Calculated properties

At the B3LYP-D4/C-PCM level, the fourth transition state in the aqueous oxidation of the Si-B bond of SiH2(OH)-BH3⁻ (a cluster model of boron-doped silicon) by H2SO5 (3 further explicit waters, etchant at 1 mol/L, its parts already together, multistep oxidation; at this point: B-O forms, Si-B breaks, O-O breaks and 2 H transfers) shows a Si–B distance to the leaving group of 2.533 Å and an imaginary frequency magnitude of 684 cm^-1.